Compound, Space group, Case, Functional, Remark, Defect formation energy [eV]
yttrium nickel aluminum silicide (Y2NiAl4Si2), "I4/mmm, No. 139", "neutral point defect Ni_Si, relative to the pure elements, supercell of 36 atoms", SevenNet-l3i5 (machine-learned potential), -, 0.0
tantalum rhenium silicide (TaReSi), "P31m, No. 157", "neutral point defect V_Si (9-fold site), relative to the pure elements, supercell of 27 atoms", DFT-PBEsol, -, 1.8
Cd4HgZnS6, P3m1, "neutral S vacancy (site 1 of 6), 36-atom cell, from the pure elements", DFT-PBEsol, -, 2.8
Hg4Se3Te, "Pmn2_1, No. 31", "neutral point defect V_Hg (site 1 of 3), relative to the pure elements, supercell of 32 atoms", AM05, doubtful: it includes the strain energy of another functional's geometry, 2.1
Ag2PO4, "I4/mmm, No. 139", "neutral point defect H_i, relative to the pure elements, supercell of 28 atoms", BLYP, doubtful: it includes the strain energy of another functional's geometry, -1.3
SrRh2O6, P-31m, "neutral Sr interstitial, 27-atom cell, from the pure elements", SevenNet-l3i5 (machine-learned potential), -, -3.9
Pd2P, P31m, "neutral Pd vacancy (4-fold site), 27-atom cell, P-rich", rMS-RPBEl, doubtful: it includes the strain energy of another functional's geometry, 0.1
indium gallium zinc oxide (InGaZnO4), "R3m, No. 160", "neutral point defect Ag_i, relative to the pure elements, supercell of 28 atoms", MACE-MPA-0+D3(BJ) (machine-learned potential), -, 4.3
Hf3RhCoCuAl3, "P-6, No. 174", "neutral point defect V_Hf, relative to the pure elements, supercell of 27 atoms", DFT-PBEsol, -, 3.6
SnSTe, C2, "neutral Sn-on-Te antisite (site 2 of 2), 24-atom cell, from the pure elements", r2SCAN+SOC, doubtful: it includes the strain energy of another functional's geometry, 0.2
SnGe8Si3, "Pmm2, No. 25", "neutral point defect V_Ge (site 6 of 8), relative to the pure elements, supercell of 24 atoms", DFT-PBEsol, -, 1.6
Y-Ru-Al compound Y3Ru2Al9, "Immm, No. 71", "neutral point defect V_Al (9-fold site), relative to the pure elements, supercell of 42 atoms", PET-OMat-S (machine-learned potential), -, 1.8
Sr-Pt-Zn-Al compound Sr2Pt4Zn3Al, "P-4m2, No. 115", "neutral point defect V_Zn (4-fold site), relative to the pure elements, supercell of 40 atoms", DFT-PBEsol, -, 1.6
Pb5CdSe3Te3, "P1, No. 1", "neutral point defect Se_Te (next to 1 Cd and 5 Pb), relative to the pure elements, supercell of 24 atoms", DFT-PBEsol, -, -0.3
scandium niobium oxide (Sc6NbO12), "R-3, No. 148", "neutral point defect H_i, relative to the pure elements, supercell of 38 atoms", rev-vdW-DF2, doubtful: it includes the strain energy of another functional's geometry, -1.9
In3Au4Sb3Bi2, "Cm, No. 8", "neutral point defect Sb_In (site 1 of 3), relative to the pure elements, supercell of 36 atoms", DFT-HSE06, doubtful: it includes the strain energy of another functional's geometry, 0.8
ZrTeS4, -, "neutral point defect Zr_Te in a sheet, relative to the pure elements, supercell of 36 atoms", DFT-HSE06, doubtful: it includes the strain energy of another functional's geometry, -5.7
niobium titanium carbide (NbTi2C3), "P-3m1, No. 164", "neutral point defect H_i, relative to the pure elements, supercell of 24 atoms", DFT-PBEsol, -, 1.0
Zr-Au-Zn compound Zr2AuZn, "P4/mmm, No. 123", "neutral point defect Au_Zn, relative to the pure elements, supercell of 32 atoms", DFT-HSE06, doubtful: it includes the strain energy of another functional's geometry, -0.3
GaAl7P7As, "Cm, No. 8", "neutral point defect V_P (site 7 of 7), relative to the pure elements, supercell of 32 atoms", r2SCAN+D3(BJ)-ATM, -, 4.2
Ir-Ni-Cu-Al compound IrNiCu2Al4, "Cmm2, No. 35", "neutral point defect V_Ni, relative to the pure elements, supercell of 32 atoms", SevenNet-0 (machine-learned potential), -, 1.0
Sc-Ti-Al compound Sc12TiAl3, "P4/mmm, No. 123", "neutral point defect Al_i, relative to the pure elements, supercell of 32 atoms", rMS-RPBEl, doubtful: it includes the strain energy of another functional's geometry, 1.6
Hf-Co-Al compound HfCoAl5, "P4/mmm, No. 123", "neutral point defect V_Hf, relative to the pure elements, supercell of 28 atoms", DFT-HSE06, doubtful: it includes the strain energy of another functional's geometry, 1.8
calcium ruthenium oxide (CaRuO4), "I4_1, No. 80", "neutral point defect O_i, relative to the pure elements, supercell of 24 atoms", rMS-RPBEl, doubtful: it includes the strain energy of another functional's geometry, 1.3
ScNi4Au, F-43m, "neutral Ni-on-Au antisite, 24-atom cell, from the pure elements", optB88-vdW, doubtful: it includes the strain energy of another functional's geometry, 0.8
La2Pt4GeSi3, "P-4m2, No. 115", "neutral point defect Pt_Si (5-fold site), relative to the pure elements, supercell of 30 atoms", DFT-HSE06, doubtful: it includes the strain energy of another functional's geometry, 1.1
Zr-In-Ga compound ZrIn2Ga, "I4/mmm, No. 139", "neutral point defect Zr_In, relative to the pure elements, supercell of 36 atoms", DFT-PBEsol, -, 0.8
Pb6Sn2Se7Te, "Pm, No. 6", "neutral point defect Sn_Pb (site 3 of 6), relative to the pure elements, supercell of 32 atoms", DFT-r2SCAN, -, 0.5
ScPtPd2, P4/mmm, "neutral Pd-on-Sc antisite, 32-atom cell, from the pure elements", DFT-r2SCAN, -, 3.9
tantalum silicide (Ta2Si), "Pnma, No. 62", "neutral point defect V_Si, Si-rich case, periodic cell with 24 atoms", DFT-r2SCAN, -, 3.6
SiAs2, -, "neutral point defect V_Si (site 1 of 2) in a sheet, As-rich case, periodic cell with 48 atoms", DFT-HSE06, -, 2.4
indium gallium telluride (In5Ga3Te8), "I4/mmm, No. 139", "neutral point defect In_Te (next to 1 Ga and 5 In), relative to the pure elements, supercell of 32 atoms", DFT-HSE06, doubtful: it includes the strain energy of another functional's geometry, 1.0